Simulation summary

Within r²SCAN+rVV10, Fm3̄m barium telluride (100) deposited on Fm3̄m strontium oxide (100) is found to have a work of separation (WoS) of 0.549 J m⁻², a smallest cross-interface atomic separation of 2.74 Å and an interface dipole of 1.46 eV. Within r²SCAN+rVV10, P6₃/mmc cobalt (0001) deposited on I4/mcm titanium diantimonide (101) is found to have a work of separation (WoS) of 2.67 J m⁻², a smallest cross-interface atomic separation of 2.38 Å and a V_CPD of 0.671 eV. Within r²SCAN+rVV10, Fm3̄m holmium monosulfide (100) deposited on Pnma ZrPtGe (100) is found to have a work of separation (WoS) of 2.21 J m⁻², a smallest cross-interface atomic separation of 2.50 Å and a V_CPD of -1.25 eV. Within r²SCAN+rVV10, Pmn2₁ Cu₂HgSiS₄ (010) deposited on P6₃/mmc Zr₂N₂S (0001) is found to have a work of separation (WoS) of 0.945 J m⁻², a smallest cross-interface atomic separation of 1.95 Å and an interface dipole of 0.269 eV. Within r²SCAN+rVV10, Pm3̄m HfIr₃ (100) deposited on Im3̄m tungsten (100), lattice match 3 is found to have a work of separation (WoS) of 6.08 J m⁻², a smallest cross-interface atomic separation of 2.43 Å and a V_CPD of 0.664 eV. Within r²SCAN+rVV10, P6₃mc zinc oxide (112̄0) deposited on Pnma beryllium aluminate (101) is found to have a work of separation (WoS) of 1.66 J m⁻², a smallest cross-interface atomic separation of 1.52 Å and an interface dipole of 0.687 eV. Pmc2₁ AlGaN₂ (010) [wurtzite (10-10)] deposited on C2/m arsenic telluride (100) was studied in r²SCAN+rVV10, where its work of separation (WoS) equals 0.353 J m⁻², its smallest cross-interface atomic separation equals 2.70 Å and its interface dipole equals 0.510 eV. I4/mcm Ir₃Si (101) deposited on Pnma yttrium orthoferrite (110) was studied in r²SCAN+rVV10 (remark: this method failed a lab check: work of separation), where its work of separation (WoS) equals 1.86 J m⁻². Within r²SCAN+rVV10, P4₂/mnm ruthenium dioxide (110) deposited on P2₁3 rhodium silicide (110) is found to have a work of separation (WoS) of 2.36 J m⁻², a smallest cross-interface atomic separation of 1.70 Å and a V_CPD of 0.367 eV. Fm-3m Pt(111) on Cmcm TaB(001), fit 4 was studied in r²SCAN+rVV10, where its work of separation (WoS) equals 5.34 J m⁻², its smallest cross-interface atomic separation equals 2.08 Å and its V_CPD equals 2.07 eV. Within r²SCAN+rVV10, I4/mcm ditantalum boride (001) deposited on Fm3̄m nickel oxide (100) (remark: this method failed a lab check: work of separation) is found to have a work of separation (WoS) of 3.86 J m⁻². Within r²SCAN+rVV10, P63/mmc Ho(10-10) on P4/mmm TiAl(110) is found to have a work of separation (WoS) of 2.34 J m⁻², a smallest cross-interface atomic separation of 2.81 Å and a V_CPD of -0.684 eV.